Computed values

Calculations on the 119Sn Mössbauer effect in Cl5KPbSn (C2/c, No. 15) with r2SCAN+rVV10 yield a chemical isomer shift of tin relative to SnO2 or CaSnO3 of 3.94 mm/s, a quadrupole splitting (QS) at the Sn site of 0.81 mm/s, a Vzz(Sn) of -9.47 ×10²¹ V/m² and a (Vxx − Vyy)/Vzz at the Sn site of 0.40.
Calculations on BaPd5Sn3 (Cmcm, No. 63) with DFT (r2SCAN) yield a Ba 5d partial density of states at the Fermi level per eV per Ba atom of 0.43, a Pd 4d partial density of states at the Fermi level per eV per Pd atom of 0.22, a Sn 5s partial density of states at the Fermi level per eV per Sn atom of 0.060 and a Sn 5p partial density of states at the Fermi level per eV per Sn atom of 0.51.
Calculations on Nb3NiO24P6 (P1, No. 1) with r2SCAN+U yield an electron DOS effective mass of 2.3 mₑ, an effective conduction band density of states (300 K) of 8.9e+19 cm⁻³, an energy offset of the next same-spin conduction band of 2.56 eV, an energy of the opposite-spin conduction band minimum above the CBM of 2.34 eV, a mh* of 6.3 mₑ and a mdh* of 6.1 mₑ.
With r2SCAN shifted to the HSE06 gap, we obtain for Ba2CrO6Pd (P-3m1, No. 164) a calculated absorption onset energy minus bandgap of 0.43 eV, a direct-transition absorption onset at α = 10 × 10⁴ cm⁻¹ of 3.49 eV, a direct optical absorption coefficient α at λ = 589 nm of 0.00 per μm and an ideal PCE at 0.5 μm absorber thickness (direct transitions only) of 7.4 %.